First-principles data

HSE06@PBE gives a neutral sulfur-on-selenium antisite defect in trigonal SSeTeZn3 in P3m1 (24-atom supercell) a calculated width of the largest electronic gap close to E_F of 1.206 eV and a calculated energy of the lowest unoccupied state relative to the highest occupied state of 1.206 eV.

PBEsol+D3(BJ) gives silicon-site aluminum in rhombohedral N2SiZn in R3m (1-in-7 replacement) a calculated width of the largest electronic gap close to E_F of 1.139 eV and a calculated energy of the lowest unoccupied state relative to the highest occupied state of 0.000 eV.